Simulation summary

CuGe2Sb3 (space group Cc) by DFT-r2SCAN → formation energy from the elements 0.07 eV atom⁻¹
LiYGa$_4$ (space group No. 187) by DFT-r2SCAN → formation energy from the elements -0.57 eV atom⁻¹
AuHf$_{12}$Sn$_3$O$_{32}$ (space group No. 1) by DFT-r2SCAN → formation energy from the elements -3.14 eV atom⁻¹
double perovskite Sr$_2$NiWO$_6$ (space group No. 87) by DFT-r2SCAN → formation energy from the elements -2.64 eV atom⁻¹
Cr$_3$RhN (space group No. 221) by DFT-PBEsol → formation energy from the elements -0.33 eV atom⁻¹
Rh$_6$ZnIn$_5$ (space group No. 65) by DFT-r2SCAN → formation energy from the elements -0.52 eV atom⁻¹
V$_4$GaSnC$_2$ (space group No. 187) by DFT-r2SCAN → formation energy from the elements -0.46 eV atom⁻¹
Ca$_2$PdAg (space group No. 123) by DFT-r2SCAN → formation energy from the elements -0.48 eV atom⁻¹